DFT results

4H-SiC (space group P63mc), K on C's site, 4H polytype, hexagonal (h) C site, charge +1, 2 unpaired electrons, no free-carrier scattering, 1e20 defects/cm³, averaged over directions
functional: HSE06 (partly with r2SCAN force constants) + T-matrix and Boltzmann transport
remark: the same calculation in r2SCAN missed its lab check on dopants that give free carriers; the defect's scattering is probably a little low; leaves out scattering by the defect's spin or reorientation; from a small supercell, whose images affect the defect strongly
phonon thermal conductivity at 300 K with defect-induced force-constant changes but no mass difference: 200 W m-1 K-1

zinc-blende gallium arsenide (space group F-43m), Ti_i defect, q = +1, S = 3/2, without phonon–carrier scattering, n_def = 1×10²⁰ cm⁻³
functional: r2SCAN + T-matrix and Boltzmann transport
remark: this method missed its lab check on dopants that give free carriers; the defect's scattering is probably a little low; leaves out scattering by the defect's spin or reorientation
lattice thermal conductivity κ_L at 300 K with the defect modeled as a massless force-constant perturbation: 28.9 W m-1 K-1

zinc-blende gallium phosphide (space group F-43m), As_i defect, -1 charge state, 1 × 10²⁰ defects per cm³, excluding phonon scattering by free carriers
functional: PBEsol (partly with r2SCAN force constants) + T-matrix and Boltzmann transport
remark: the same calculation in r2SCAN missed its lab check on dopants that give free carriers; the defect's scattering is probably a little low; from a small supercell, whose images affect the defect strongly
lattice thermal conductivity κ_L at 300 K with the defect modeled as a massless force-constant perturbation: 22.1 W m-1 K-1

wurtzite indium nitride (space group P63mc), Mo_In defect, +3 charge state, 1 × 10²⁰ defects per cm³, excluding phonon scattering by free carriers
functional: PBEsol (partly with r2SCAN force constants) + T-matrix and Boltzmann transport
remark: the same calculation in r2SCAN missed its lab check on dopants that give free carriers; the defect's scattering is probably a little low; the change in the bonds probably reaches beyond the atoms calculated; from a small supercell, whose images affect the defect strongly; the host's gap nearly or wholly closes in this functional
300 K lattice thermal conductivity k_⊥c: 50.1 W m-1 K-1
lattice thermal conductivity along the c axis at 300 K: 50.7 W m-1 K-1

ZnInGaO4 (space group R3m), Co on Zn's site, ordered model, charge +1, 4 unpaired electrons, no free-carrier scattering, 1e20 defects/cm³, averaged over directions
functional: HSE06 (partly with r2SCAN force constants) + T-matrix and Boltzmann transport
remark: the same calculation in r2SCAN missed its lab check on dopants that give free carriers; leaves out scattering by the defect's spin or reorientation; the change in the bonds probably reaches beyond the atoms calculated; the real, disordered material conducts heat much less well
LTC at 300 K with the defect modelled solely by its mass difference ΔM: 24.6 W m-1 K-1

zinc-blende aluminum antimonide, Hf_Al defect, q = +1, no scattering by free electrons or holes
functional: PBEsol (partly with r2SCAN force constants) + T-matrix and Boltzmann transport
remark: the same calculation in r2SCAN missed its lab check on dopants that give free carriers; the defect's scattering is probably a little low
κ_L at 300 K with 1 × 10¹⁷ defects/cm³: 40.4 W m-1 K-1
lattice component of the thermal conductivity at 300 K with 1 × 10¹⁸ defects per cm³: 38.1 W m-1 K-1
300 K lattice thermal conductivity at a defect density of 1E19 cm-3: 29.3 W m-1 K-1
300 K lattice thermal conductivity at a defect density of 1E20 cm-3: 15.1 W m-1 K-1
phonon heat conductivity for 1 × 10²¹ defects per cubic centimeter at 300 K: 5.27 W m-1 K-1

wurtzite aluminum nitride, Pd_Al defect, -3 charge state, 1 × 10²⁰ defects per cm³, excluding phonon scattering by free carriers
functional: HSE06 (partly with r2SCAN force constants) + T-matrix and Boltzmann transport
remark: the same calculation in r2SCAN missed its lab check on dopants that give free carriers; the defect's scattering is probably a little low; from a small supercell, whose images affect the defect strongly; rough, as an atom is too loosely held to be harmonic
300 K lattice thermal conductivity k_⊥c: 96.7 W m-1 K-1
lattice thermal conductivity along the c axis at 300 K: 103 W m-1 K-1

wurtzite gallium nitride (space group P63mc), Zn_i defect, charge state 0, 1×10²⁰ defects per cm³
functional: r2SCAN + T-matrix and Boltzmann transport
remark: this method missed its lab check
300 K lattice thermal conductivity k_⊥c: 103 W m-1 K-1
lattice thermal conductivity along the c axis at 300 K: 93.0 W m-1 K-1